## non-crystalline In–Ga–Zn oxide with [In]:[Ga]:[Zn] = 1:1:2, In atom (with a share of the trapped electrons; neighbours O at 2.22, 2.26 and 2.29 Å; H at 2.09 Å; nearest metal Zn at 2.74 Å; 2.09 Å from the defect) at an O vacancy holding one H (charge -1; as H on metal; the missing O was bonded to 1 In, 1 Ga and 1 Zn; nearest metals Ga at 1.7 Å, In at 2.2 Å, Zn at 2.4 Å, Zn at 3.1 Å and Zn at 3.2 Å)
LAK on r2SCAN geometries results
remark: such values missed their lab check, which had only other elements; a learned potential made the glass; it may ionize in a larger cell; metals trap two of the electrons, and in HSE06 such forms are almost never as stable as charge +1; the sign means little, as η is near 1
QCC C_Q for In-115: -220 MHz
asymmetry parameter η of the electric field gradient tensor: 0.84

## sinoite (disilicon dinitride oxide), P_N center
r2SCAN results
remark: this charge state isn't settled
QTAIM charge of the P atom with the defect in the -4 charge state: -1.81 e